With PET-MAD-S 1.6 (machine-learned potential), we obtain for Hf$_2$PdH$_2$ in I4/mmm a formation energy of -0.53 eV per atom. With SOGGA, we obtain for Nb$_3$AlC in Cmcm (remark: doubtful: it includes the strain energy of another functional's geometry) a formation energy of -0.49 eV per atom. Calculations on a sheet of Zr$_2$PS$_2$ in R-3m (1 monolayer) with BEEF-vdW yield a formation energy of -1.47 eV per atom. With r²SCAN+SOC, we obtain for ZnWN$_2$ in P6$_3$/mmc (remark: doubtful: it includes the strain energy of another functional's geometry) a formation energy of -0.39 eV per atom. Calculations on a sheet of Hf2VSnS8 in P2/m (1 layer) with rVV10 yield a formation energy of -1.06 eV per atom. Calculations on SbInO$_3$ in R3c with DFT (LDA) (remark: doubtful: it includes the strain energy of another functional's geometry) yield a formation energy of -1.65 eV per atom. With DFT-r2SCAN, we obtain for ZrAg$_5$ in C2/m a formation energy of 0.01 eV per atom. Calculations on CaMnCl6 in C2 with DFT-r2SCAN (remark: doubtful: it includes the strain energy of another functional's geometry) yield a formation energy of -1.72 eV per atom. Calculations on Au$_2$Ga$_2$Sb in P6$_3$/mmc with PET-OMat-S (machine-learned potential) yield a formation energy of -0.17 eV per atom. With MACE-MPA-0 (machine-learned potential), we obtain for Ba$_3$Lu$_4$O$_9$ in R3 a formation energy of -3.41 eV per atom. With SevenNet-0 (machine-learned potential), we obtain for Zr$_5$Ni$_2$ in C2/c a formation energy of -0.21 eV per atom. Calculations on MgAg2SiSSe3 in Cm with DFT-PBEsol yield a formation energy of -0.51 eV per atom. Calculations on Hg$_2$SnSiAs$_4$ in I-4 with DFT-r2SCAN yield a formation energy of -0.05 eV per atom. With rVV10, we obtain for CuBi in Pmma a formation energy of 0.08 eV per atom. Calculations on Ti$_2$NbIn in P4/mmm with MACE-MPA-0 (machine-learned potential) yield a formation energy of -0.17 eV per atom. Calculations on Mg$_8$In$_3$ in C2/m with DFT-PBEsol yield a formation energy of -0.09 eV per atom. With MS2, we obtain for Ba$_2$Mg$_2$Au$_2$Si$_3$Ge in C2 (remark: doubtful: it includes the strain energy of another functional's geometry) a formation energy of -0.44 eV per atom. With DFT-r2SCAN, we obtain for HfNbCSn in P63mc a formation energy of -0.68 eV per atom. With DFT-r2SCAN, we obtain for Ta$_2$Ir$_2$Au in P4/mbm a formation energy of -0.46 eV per atom. With r²SCAN+D3(BJ), we obtain for a sheet of SiBiTe3 in R-3 (1 layer) a formation energy of -0.14 eV per atom. With vdW-DF3-opt2, we obtain for Zr4TaC4 in I4/m (remark: doubtful: it includes the strain energy of another functional's geometry) a formation energy of -0.85 eV per atom. With DFT-HSE06, we obtain for Sn$_3$Si$_2$ in Imma a formation energy of 0.16 eV per atom. Calculations on WPd8 in I4/mmm with DFT-r2SCAN yield a formation energy of -0.11 eV per atom. With DFT-HSE06, we obtain for AuIn$_8$ in I4/mmm (remark: doubtful: it includes the strain energy of another functional's geometry) a formation energy of -0.01 eV per atom.